EuOBr (P4/nmm): calculated and measured properties

Lattice constant a. Calculations give 3.878 Å with DFT (PBEsol) and 3.937 Å with rev-vdW-DF2. In the lab it is 3.908 Å (PbFCl type) and 3.924 Å (PbFCl type).